Within EAM (force field), PtPd8 (I4/mmm) is found to have a C44 of 77.43 GPa, a polycrystalline Poisson's ratio ν (Hill average) of 0.370, a longitudinal wave velocity of the polycrystalline aggregate of 4.502 km s⁻¹, a v_t (polycrystal) of 2.044 km s⁻¹ and a Debye temperature Θ_D from the average sound velocity of 280.2 K.
Within MACE-MPA-0 (machine-learned potential), V_Pt^{0} in Mg2PtGaO6 (R3) (pure-element reservoirs, 40-atom supercell) is found to have a ΔE_f of 5.9 eV.
Within r2SCAN+rVV10, Pd2Si (P31m) is found to have a N(E) within ~0.4 eV of E_F of 0.198 states/eV per atom.
a Sc2RuZn4(1 0 0) slab (P4/nmm) (13.4 Å thick) was studied in DFT (PBEsol), where its N(E) within ~0.2 eV of E_F equals 0.332 states/eV per atom.
Within HSE06 hybrid DFT, V_Ni^{0} in Sc2RuNi (Fm-3m) (32-atom simulation cell) is found to have a N(E) within ~0.4 eV of E_F of 0.359 states/eV per atom.
a LaScTiIr2(1 0 0) slab (I-4m2) (4.3 Å thick) was studied in r2SCAN+D3(BJ)-ATM, where its E_vac − E_F equals 3.0 eV.
Co substituting for Fe in FeGa3 (P42/mnm) (1 in 8) was studied in optPBE-vdW (remark: doubtful: it includes the strain energy of another functional's geometry), where its substitutional energy equals 0.0 eV.
Within DFT-LDA, V_O^{0} (next to 1 Mg and 2 Si) in a sheet of MgSnSi2O6 (30-atom simulation cell) (remark: doubtful) is found to have a VBM depth below vacuum of 3.5 eV.
Within PBEsol+SOC, Na_Ti in LiNbO3-type MgTiO3 (R3c) (1 out of 8) is found to have a total spin magnetic moment of the cell of 3 μ_B, a largest on-site spin moment of 0.521 μ_B and a maximum absolute site-resolved orbital moment m_orb of 0.005 μ_B.
Li substituting for Hf in rock-salt HfN (Fm-3m) (6.25% Li) was studied in BLYP, where its N(E) within ~0.4 eV of E_F equals 0.290 states/eV per atom.
a CdGeO3(0 0 1) slab (C2/c) (5.3 Å thick) was studied in DFT-LDA, where its calculated band gap equals 1.3 eV.
The (11-20) surface of In4AlN3P2 (R3m) (5.5 Å film) was studied in r2SCAN meta-GGA, where its electron affinity (EA) equals 4.4 eV.
Within EV93, the (0001) surface of NbNi3 (R-3m) (19.2 Å film) is found to have an E_vac − E_F of 4.3 eV.
Fr3CuAg2Sb2 (C2/m) was studied in PET-MAD-S 1.6 (machine-learned potential), where its shear modulus (VRH average) equals 5.61 GPa, its E_Hill equals 15.30 GPa, its highest Γ-point phonon frequency of the simulation cell equals 227.0 1/cm, its polycrystalline Poisson's ratio ν (Hill average) equals 0.364, its longitudinal wave velocity of the polycrystalline aggregate equals 2.004 km s⁻¹ and its v_t (polycrystal) equals 0.928 km s⁻¹.
a ScFe4Si2(0 0 1) slab (P4_2/mnm) (3.7 Å thick) was studied in HSE06 hybrid DFT, where its N(E) within ~0.2 eV of E_F equals 0.339 states/eV per atom, its spin polarization near E_F equals -98.90 % and its largest on-site spin moment equals 3.148 μ_B.
Within MS-B86bl, a BaMgBiH(1 0 0) slab (P4/nmm) (9.4 Å thick) is found to have an electron affinity (EA) of 2.0 eV.